r2SCAN run on MgCdSTe (space group Pmm2), neutral S-on-Te antisite, 32-atom cell, from the pure elements finished: E_f = -0.86 eV